DFT results

## NiAlP (F-43m)
SG4 results
cell volume per atom: 13.3 Å3/atom

## Y3Cu3SiGe2 (P-62m)
HSE results
cell volume per atom: 18.6 Å3/atom

## NbS2 (R-3m)
BEEF-vdW results
cell volume per atom: 21.3 Å3/atom

## Ca2AgSn (Fm-3m)
TPSS results
cell volume per atom: 26.7 Å3/atom

## CoPt2Pd2 (I4mm)
HSE results
cell volume per atom: 14.6 Å3/atom

## SnSi3 (R-3m)
HSE12s results
cell volume per atom: 23.4 Å3/atom

## K4ZnSb2 (R-3m)
SCAN results
cell volume per atom: 42.3 Å3/atom

## Tl2CdZnF6 (P4/mmm), ε_biax = +1.2% in the (001) plane
GGA-PBEsol results
cell volume per atom: 15.8 Å3/atom